Calculated properties

Within PET-OMAD-S (machine-learned potential), monoclinic Al7Ti4Ge (C2, monoclinic) (dopants on mutually distant sites) is found to have a binding energy Eb of the defect pair (negative for attraction) of 0.080 eV. Within DFT (r2SCAN), orthorhombic Mo11HfGe4 (Immm, orthorhombic) (short dopant–dopant distance) (remark: doubtful) is found to have a binding energy Eb of the defect pair (negative for attraction) of 0.413 eV.